orthorhombic ordered Ti0.5Hf0.5B (Amm2) | SevenNet-l3i5 (machine-learned potential) | bulk modulus B0: 197 GPa
Cs3RbAuBr3 (Amm2) | DFT (PBEsol) | bulk modulus B0: 12 GPa
tetragonal ordered LiMg0.5Hg0.5Bi (P-4m2) | PET-OMAD-S (machine-learned potential) | bulk modulus B0: 35 GPa
RuPtCuAl (Pmmm) | HSE06 hybrid DFT | bulk modulus B0: 218 GPa